First-principles data

orthorhombic BaSrCdAs2 (space group Cmc21, orthorhombic) by r²SCAN → electron effective mass m* 0.15 mₑ
monoclinic Sr2Pb4Te5S (space group C2/m, monoclinic) by r²SCAN → electron effective mass m* 0.21 mₑ
K2ZrTeO6 (space group Fm-3m) by LDA+U → electron effective mass m* 0.42 mₑ
tetragonal CdSb2 (space group P43212, tetragonal) by r²SCAN → electron effective mass m* 0.12 mₑ
monoclinic Na2TlInI4 (space group P2/m, monoclinic) by mTASK (remark: doubtful) → electron effective mass m* 0.64 mₑ
CuIn4AlS8 (space group P-42m) by PBEsol → electron effective mass m* 0.16 mₑ
rhombohedral LiAlS2 (space group R-3m, rhombohedral) by vdW-DF2 → electron effective mass m* 0.50 mₑ
Sr2PdH4 (space group I4/mmm) by HSE06 → electron effective mass m* 0.41 mₑ